DFT results

Compound, Space group, System, Theory, Result, measured
hcp Ni, P63/mmc, "biaxial ε∥ = -3%, (10-10) plane", LDA (VWN), total magnetic moment per atom 0.58 Bohr magnetons per atom, unstrained Ni (Fm-3m): saturation moment per atom = 0.6 μB (bulk)
Ag5Cu3, I4mm, -, r2SCAN, density of states within about 0.2 eV of the Fermi energy 0.248 states/eV per atom; elastic stiffness c11 141.8 GPa; elastic stiffness c12 104.0 GPa; elastic stiffness c13 110.2 GPa; elastic stiffness c33 128.4 GPa; elastic stiffness c44 50.36 GPa, -